compound, system, method, remark, "vertical excitation energy from the VBM to the defect level, initial charge state +2 [eV]"
monoclinic hafnia, "Na atom occupying a Hf lattice site, total magnetization (μB): 3 for q = +2, 2 for q = +1", HSE, the spin is unsure; the same atoms are lower as another defect; the host also self-traps holes; such energies were too low in their lab check, 1.99